DFT results

With r²SCAN, we obtain for NbPd9Zn2 in P4/mmm an imaginary part of the interband dielectric function at 0.5 eV of 63, an imaginary part of the interband dielectric function at 0.75 eV of 45, an imaginary part of the interband dielectric function at 1 eV of 36, an imaginary part of the interband dielectric function at 1.25 eV of 31, an imaginary part of the interband dielectric function at 1.5 eV of 37 and an imaginary part of the interband dielectric function at 2 eV of 36.
Calculations on Sc4SiAsSe2 in P2/m with r²SCAN yield an imaginary part of the interband dielectric function at 3 eV of 9.3 and an imaginary part of the interband dielectric function at 5 eV of 8.3.
With r²SCAN, we obtain for Ti5MnRu4 in P4/mmm an imaginary part of the interband dielectric function at 0.5 eV of 28, an imaginary part of the interband dielectric function at 0.75 eV of 26, an imaginary part of the interband dielectric function at 1 eV of 18, an imaginary part of the interband dielectric function at 1.25 eV of 24, an imaginary part of the interband dielectric function at 1.5 eV of 26 and an imaginary part of the interband dielectric function at 2 eV of 33.
Calculations on GaSn2 in R-3m with r²SCAN yield an imaginary part of the interband dielectric function at 0.5 eV of 58, an imaginary part of the interband dielectric function at 0.75 eV of 25, an imaginary part of the interband dielectric function at 1 eV of 20, an imaginary part of the interband dielectric function at 1.25 eV of 29, an imaginary part of the interband dielectric function at 1.5 eV of 43 and an imaginary part of the interband dielectric function at 2 eV of 41.
With r²SCAN, we obtain for Cu2PtGa in P2_1/m an imaginary part of the interband dielectric function at 3 eV of 12 and an imaginary part of the interband dielectric function at 5 eV of 7.2.
With r²SCAN, we obtain for Hf4C2PS in P-6m2 an imaginary part of the interband dielectric function at 3 eV of 15 and an imaginary part of the interband dielectric function at 5 eV of 8.8.
Calculations on Ti3AuO in Pm-3m with r²SCAN yield an imaginary part of the interband dielectric function at 0.5 eV of 42, an imaginary part of the interband dielectric function at 0.75 eV of 42, an imaginary part of the interband dielectric function at 1 eV of 34, an imaginary part of the interband dielectric function at 1.25 eV of 32, an imaginary part of the interband dielectric function at 1.5 eV of 24 and an imaginary part of the interband dielectric function at 2 eV of 21.
Calculations on Zr4PSe5 in C2/m with r²SCAN yield an imaginary part of the interband dielectric function at 0.5 eV of 5.8, an imaginary part of the interband dielectric function at 0.75 eV of 0.81, an imaginary part of the interband dielectric function at 1 eV of 3.7, an imaginary part of the interband dielectric function at 1.25 eV of 13, an imaginary part of the interband dielectric function at 1.5 eV of 14 and an imaginary part of the interband dielectric function at 2 eV of 14.